Calculated properties

amorphous multicomponent oxide with In, Ga and Zn cations in a mole ratio of 4:1:1, O atom (bonded to 3 In and 1 Zn; 2.62 Å from the defect) at an O vacancy holding one H (charge -1; as H on metal; the missing O was bonded to 3 In and 1 Zn; nearest metals Zn at 1.6 Å, In at 2.1 Å, In at 2.2 Å, In at 3.6 Å and In at 3.7 Å)
functional: r2SCAN
remark: such values missed their lab check; a learned potential made the glass; it may ionize in a larger cell; metals trap two of the electrons, and in HSE06 such forms are almost never as stable as charge +1; includes a lasting rearrangement of the glass; the sign means little, as η is near 1
¹⁷O quadrupolar coupling constant C_Q: 2.19 MHz
electric-field-gradient (EFG) asymmetry η: 0.93

InGaZnO4 in the amorphous state, O atom (bonded to 1 In, 1 Ga and 2 Zn; 3.04 Å from the defect) at an O vacancy holding one H (charge -1; as H on metal; the missing O was bonded to 1 In, 1 Ga and 1 Zn; nearest metals In at 1.9 Å, Ga at 2.1 Å, Zn at 2.1 Å, Ga at 2.8 Å and Ga at 3.2 Å)
functional: r2SCAN
remark: such values missed their lab check; a learned potential made the glass; it may ionize in a larger cell; metals trap two of the electrons, and in HSE06 such forms are almost never as stable as charge +1
¹⁷O quadrupolar coupling constant C_Q: -3.05 MHz
electric-field-gradient (EFG) asymmetry η: 0.49

amorphous multicomponent oxide with In, Ga and Zn cations in a mole ratio of 1:2:1, O atom (bonded to 2 In, 1 Ga and 1 Zn; 2.81 Å from the defect) at an O vacancy (charge 0; the missing O was bonded to 3 Ga; nearest metals Ga at 1.5 Å, Ga at 1.7 Å, Ga at 2.6 Å, Ga at 3.4 Å and Zn at 3.4 Å)
functional: LAK on r²SCAN geometries
remark: such values missed their lab check; a learned potential made the glass; the sign means little, as η is near 1
¹⁷O quadrupolar coupling constant C_Q: -3.13 MHz

amorphous multicomponent oxide with In, Ga and Zn cations in a mole ratio of 1:3:2, O atom (bonded to 1 In and 2 Ga; 3.38 Å from the defect) at an O vacancy (charge +2; the missing O was bonded to 2 In, 1 Ga and 1 Zn; nearest metals Ga at 2.1 Å, In at 2.3 Å, Zn at 2.5 Å, In at 2.7 Å and Ga at 3.6 Å)
functional: HSE06 on r²SCAN geometries
remark: such values missed their lab check; a learned potential made the glass; includes a lasting rearrangement of the glass
¹⁷O quadrupolar coupling constant C_Q: 4.42 MHz

amorphous Ga2O3, O atom (neighbours Ga at 1.80 Å (which has 4 O), Ga at 1.87 Å (4 O), Ga at 1.93 Å (4 O); 2.11 Å from the defect) at an O vacancy holding one H (charge -1; as H on metal; the missing O was bonded to 3 Ga; nearest metals Ga at 1.6 Å, Ga at 1.9 Å, Ga at 2.4 Å, Ga at 3.2 Å and Ga at 3.5 Å)
functional: LAK on r²SCAN geometries
remark: such values missed their lab check; a learned potential made the glass; metals trap two of the electrons, and in HSE06 such forms are almost never as stable as charge +1
¹⁷O quadrupolar coupling constant C_Q: 4.03 MHz
electric-field-gradient (EFG) asymmetry η: 0.29

amorphous multicomponent oxide with In, Ga and Zn cations in a mole ratio of 5:1:6, O atom (bonded to 2 In and 2 Zn at 1.97 to 2.25 Å), defect-free, melt-quenched sample 1
functional: HSE06 on r²SCAN geometries
remark: such values missed their lab check; a learned potential made the glass
¹⁷O quadrupolar coupling constant C_Q: -2.30 MHz

a-InGaO (In:Ga = 1:5), O atom (bonded to 3 Ga at 1.85 to 2.06 Å), defect-free, melt-quenched sample 2
functional: r2SCAN
remark: such values missed their lab check; a learned potential made the glass
¹⁷O quadrupolar coupling constant C_Q: 3.24 MHz
electric-field-gradient (EFG) asymmetry η: 0.77

amorphous multicomponent oxide with In, Ga and Zn cations in a mole ratio of 10:1:1, O atom (bonded to 3 In at 2.01 to 2.10 Å), defect-free, melt-quenched sample 2
functional: LAK on r²SCAN geometries
remark: such values missed their lab check; a learned potential made the glass
¹⁷O quadrupolar coupling constant C_Q: 4.76 MHz

amorphous multicomponent oxide with In, Ga and Zn cations in a mole ratio of 4:2:3, O atom (bonded to 3 In and 1 Zn; 3.32 Å from the defect) at an O vacancy (charge +2; the missing O was bonded to 3 In; nearest metals In at 2.3 Å, In at 2.4 Å, In at 2.7 Å, Ga at 3.0 Å and Zn at 3.1 Å)
functional: LAK on r²SCAN geometries
remark: such values missed their lab check; a learned potential made the glass; includes a lasting rearrangement of the glass
¹⁷O quadrupolar coupling constant C_Q: -4.29 MHz

amorphous multicomponent oxide with In, Ga and Zn cations in a mole ratio of 1:1:2, O atom (bonded to 1 In and 3 Zn; 3.33 Å from the defect) at an O vacancy (charge 0; the missing O was bonded to 1 In, 1 Ga and 2 Zn; nearest metals Zn at 1.6 Å, Zn at 1.7 Å, In at 2.1 Å, Ga at 2.9 Å and Ga at 3.7 Å)
functional: LAK on r²SCAN geometries
remark: such values missed their lab check; a learned potential made the glass; includes a lasting rearrangement of the glass
¹⁷O quadrupolar coupling constant C_Q: 1.96 MHz

amorphous In-Ga-Zn oxide (In:Ga:Zn = 5:1:3), O atom (bonded to 3 In and 1 Zn at 1.98 to 2.46 Å), defect-free, quenched sample 4
functional: r2SCAN
remark: such values missed their lab check; a learned potential made the glass; the sign means little, as η is near 1
¹⁷O quadrupolar coupling constant C_Q: -2.86 MHz
electric-field-gradient (EFG) asymmetry η: 0.99

amorphous In-Ga-Zn oxide (In:Ga:Zn = 2:2:1), O atom (bonded to 2 Ga and 1 Zn; 3.76 Å from the defect) at interstitial H (charge +1; as a hydroxyl; nearest metals Ga at 2.3 Å, Zn at 2.5 Å, Zn at 2.9 Å, In at 3.0 Å and In at 3.1 Å)
functional: LAK on r²SCAN geometries
remark: such values missed their lab check; a learned potential made the glass
¹⁷O quadrupolar coupling constant C_Q: 4.70 MHz

amorphous multicomponent oxide with In, Ga and Zn cations in a mole ratio of 2:1:1, O atom (bonded to 3 In; 3.23 Å from the defect) at an O vacancy (charge 0; the missing O was bonded to 4 In; nearest metals In at 1.7 Å, In at 1.9 Å, In at 2.4 Å, In at 2.7 Å and In at 3.6 Å)
functional: LAK on r²SCAN geometries
remark: such values missed their lab check; a learned potential made the glass
¹⁷O quadrupolar coupling constant C_Q: 3.95 MHz

amorphous In-Ga-Zn oxide (In:Ga:Zn = 3:1:2), O atom (bonded to 3 In and 1 Zn; 3.42 Å from the defect) at an O vacancy (charge +2; the missing O was bonded to 2 In and 1 Ga; nearest metals In at 2.2 Å, In at 2.5 Å, Ga at 3.0 Å, Ga at 3.1 Å and In at 3.3 Å)
functional: LAK on r²SCAN geometries
remark: such values missed their lab check; a learned potential made the glass; includes a lasting rearrangement of the glass; the sign means little, as η is near 1
¹⁷O quadrupolar coupling constant C_Q: 1.61 MHz

amorphous multicomponent oxide with In, Ga and Zn cations in a mole ratio of 3:1:1, O atom (bonded to 2 Ga and 1 Zn; 2.90 Å from the defect) at interstitial H (charge -1; as H on metal; nearest metals Zn at 1.7 Å, In at 1.9 Å, Zn at 2.5 Å, Ga at 3.0 Å and In at 3.1 Å)
functional: HSE06 on r²SCAN geometries
remark: such values missed their lab check; a learned potential made the glass; usually not the lowest form at this charge
¹⁷O quadrupolar coupling constant C_Q: 4.76 MHz

amorphous In-Ga oxide (In:Ga = 1:1), O atom (bonded to 1 In and 2 Ga at 1.82 to 2.11 Å), defect-free, quenched sample 1
functional: r²SCAN with semicore states
remark: such values missed their lab check; a learned potential made the glass
¹⁷O quadrupolar coupling constant C_Q: 6.31 MHz